Simulation summary

## c-Si, carbon–vacancy defect pair (C_Si–V_Si), charge +1, spin 1/2, about C3v symmetry, nucleus: Si with 4 Si at 2.35 to 2.36 Å, 4.06 Å from the atom with the most spin, mean of 3 alike
HSE06 hybrid DFT results
remark: sensitive to the k-mesh; the isotropic part lacks core polarization
²⁹Si Fermi contact term: 4.47 MHz
anisotropic ²⁹Si hyperfine constant b (A∥ = a + 2b): -0.44 MHz

## β-Si3N4, carbon–hydrogen defect pair (C_N–H_i), charge -1, spin 1/2, on the N site with 3 Si at a mean 1.74 Å, about Cs symmetry, nucleus: Si with 4 N at 1.71 to 1.73 Å, 3.11 Å from the atom with the most spin, mean of 2 alike
DD-PBE0 on HSE06 geometries results
remark: this charge is never the stable one; the isotropic part lacks core polarization
²⁹Si Fermi contact term: -89.5 MHz
anisotropic ²⁹Si hyperfine constant b (A∥ = a + 2b): -3.97 MHz

## 4H-SiC (P63mc), oxygen–vacancy defect pair (O_C–V_Si), 4H polytype, charge -1, spin 1/2, on the hexagonal site of C and the quasi-cubic site of Si, about C1 symmetry, nucleus: Si with 4 C at 1.84 to 1.90 Å, 1.84 Å from the atom with the most spin
PBEsol on HSE06 geometries results
remark: the isotropic part lacks core polarization
²⁹Si Fermi contact term: 19.8 MHz
anisotropic ²⁹Si hyperfine constant b (A∥ = a + 2b): -1.03 MHz

## α-quartz SiO2 (P3221), C on O's site next to Mg on Si's site, charge -1, spin 1/2, about C1 symmetry, nucleus: Si with 3 O at 1.63 to 1.65 Å and 1 C at 1.79 Å, 1.79 Å from the atom with the most spin
DD-PBE0 on HSE06 geometries results
remark: the isotropic part lacks core polarization
²⁹Si Fermi contact term: 54.3 MHz
anisotropic ²⁹Si hyperfine constant b (A∥ = a + 2b): -5.56 MHz